Simulation summary

crystal, system, method, minimum Pd–C distance between central atom and ligand [Å], longest Pd(center)–C(ligand) distance [Å], Pd-N internuclear distance [Å], N-Pd-allyl angle [degrees]
gaseous Pd(allyl)(NH2)⁺, "doublet, cation of: (allyl)(amido)palladium", ωB97X-D3(BJ), 2.086, 2.176, 2.015, 141